Simulation summary

With the study of a defect (r2SCAN, against HSE06's band edges), we obtain for interstitial H in CuGeSiP3 (space group Cc) a formation energy of the defect with the Fermi level at mid-gap, under growth conditions that favour it of 1.58 eV.